compound; symmetry; system; theory; remark; result; experiment
GeNiPt; I-4m2; -; PBEsol; -; calculated electronic band gap 0.0 eV; -
Li2RhPtGa4; R-3m; (10-10) surface, 5.0 Å film; PBE; -; "⟨d_NN⟩ 2.567 Å; film thickness measured between the outermost atomic centers 4.528 Å; closest atom–atom distance 2.460 Å"; -
O2Si; I41/amd; Ag_{Si} center, substitution level 1/10; LDA; -; "net spin magnetization integrated over the cell 1 Bohr magnetons; maximum spin magnetic moment on a single atom 0.364 Bohr magnetons"; -
SnGeSi2O8; Immm; -; PBEsol; -; CBM effective mass 0.30 m₀; -
InGa2AlS6; R3; -; LDA; -; "cell parameter a 6.170 Å; c lattice constant 16.64 Å"; -
MnP; Pnma; neutral Mn vacancy, 32-atom cell, P-rich; PET-OMat-S (machine-learned potential); -; defect formation energy 0.7 eV; -
InScO3; R3c; (11-20) surface, 5.5 Å film; LDA; doubtful: it includes the strain energy of another functional's geometry; specific surface energy 1.6 J/m2; -
GaAlN2; P3m1; (11-20) surface, 7.9 Å film; PBEsol; -; VBM depth below vacuum 5.8 eV; -
Fe2MnNi5; C222; neutral v_{Fe} center, calculated in a cell of 32 atoms; PBEsol; -; "electronic density of states near the Fermi level (within about 0.4 eV) 1.107 states/eV per atom; spin polarization near the Fermi level -27.56 %; net spin magnetization integrated over the cell 43.57 Bohr magnetons; maximum spin magnetic moment on a single atom 3.024 Bohr magnetons"; -
rock salt NZr; -; -; LDA; doubtful: it includes the strain energy of another functional's geometry; formation energy -2.2 eV per atom; formation enthalpy -1.89 eV/atom (298 K)
SSe3Zr2; -; sheet; PBE; -; VBM depth below vacuum 5.8 eV; -
HfNbC2; R-3m; (11-20) surface, 4.8 Å film; PBE; -; "⟨d_NN⟩ 2.198 Å; film thickness measured between the outermost atomic centers 3.200 Å; closest atom–atom distance 2.159 Å"; -
(110)-oriented theta-Al2O3 surface; -; 8.6 Å thick film; r2SCAN; -; VBM depth below vacuum 6.7 eV; -
Cd2HgMgS2Te2; Cm; -; WC; doubtful: it includes the strain energy of another functional's geometry; CdHgSTe–CdMgSTe mixing energy (P3m1 endmembers as reference) -10.84 meV/atom; -
CoRh; R-3m; neutral v_{Co} center, 32-site supercell, μ_Rh at the Rh-rich limit; PBE; -; defect formation energy 1.8 eV; -
WC-type NW; -; -; optB86b-vdW; -; calculated electronic band gap 0.0 eV; -
BrK; Pm-3m; Se_{Br} center, substitution level 1/16; r2SCAN; -; energy of substitution 3.1 eV; -
SnPtSe3S; -; sheet; PBE; -; E_vac − E_CBM 4.7 eV; -
Al4SSe3; P3m1; neutral Al_{i} center, 32-atom supercell, referenced to the pure elements; MACE-MPA-0+D3(BJ) (machine-learned potential); -; defect formation energy 1.5 eV; -
(001)-oriented GeSiSn surface; C2/m; H-terminated 5.3 Å slab; PBE+D3(BJ); -; E_vac − E_CBM 3.6 eV; -
CoNiPtSi6; Imm2; -; PET-OMat-S (machine-learned potential); -; compression modulus 163 GPa; -
Ge3Si4Sn; P3m1; neutral Ge_{Si} center (next to 1 Ge and 3 Sn), 32-atom supercell, referenced to the pure elements; PBE; doubtful: it includes the strain energy of another functional's geometry; defect formation energy 0.0 eV; -
Mo4S6SeTe; -; sheet; SCAN; doubtful; VBM depth below vacuum 5.6 eV; -
1T-TaS2; P-3m1; sheet, 4 layers; PBE+D3(BJ); -; "⟨d_NN⟩ 2.468 Å; z_max − z_min of the atomic positions 20.47 Å; average interlayer spacing 5.791 Å"; -